Simulation summary

L10 CoPt, Co-site Mn (MnCo), 12.5% Mn by DFT-PBEsol → mean density of states in a window of roughly ±0.4 eV centred on E_F 1.171 states/eV per atom, near-E_F spin polarization -45.44 %, net spin magnetisation per cell 19.38 μ_B, max. atomic spin moment m_s 3.420 μ_B
cubic intermetallic ScCo₄Zn (space group F4̄3m, cubic), neutral Co-on-Zn antisite defect (CoZn), 24-atom cell by DFT-r2SCAN → mean density of states in a window of roughly ±0.4 eV centred on E_F 0.902 states/eV per atom, near-E_F spin polarization -57.34 %, net spin magnetisation per cell 25.41 μ_B, max. atomic spin moment m_s 1.895 μ_B
tetragonal intermetallic Y₂PdGa₇ (space group P4̄m2, tetragonal), neutral Y monovacancy (VY), 30-atom cell by DFT-PBEsol → mean density of states in a window of roughly ±0.4 eV centred on E_F 0.309 states/eV per atom
PdNiSi2 (space group P21/m) by DFT-PBEsol → mean density of states in a window of roughly ±0.4 eV centred on E_F 0.302 states/eV per atom, Voigt–Reuss–Hill shear modulus 75.61 GPa, Young's modulus (Voigt–Reuss–Hill average) 198.8 GPa, highest zone-center phonon frequency of the computed cell 401.4 cm⁻¹, Poisson's ratio from the Hill-averaged bulk and shear moduli 0.315, polycrystalline P-wave velocity 6.344 km s⁻¹
ZrIrPdAl (space group F-43m), Ta substituting for Zr, 1 in 8 by mBEEF → mean density of states in a window of roughly ±0.4 eV centred on E_F 0.548 states/eV per atom
monoclinic intermetallic Zr₃PdZn₈ (space group Cm, monoclinic), neutral Zn monovacancy (VZn) (site 1 of 4), 36-atom cell by BEEF-vdW → mean density of states in a window of roughly ±0.4 eV centred on E_F 0.623 states/eV per atom
tetragonal intermetallic Be₁₂Au (space group I4/mmm, tetragonal), Au-site Cd (CdAu), 1 in 4 by AM05 → mean density of states in a window of roughly ±0.4 eV centred on E_F 0.255 states/eV per atom
BaCaGa (space group P4/nmm), neutral Ca interstitial, 24-atom cell by DFT-r2SCAN → mean density of states in a window of roughly ±0.4 eV centred on E_F 0.993 states/eV per atom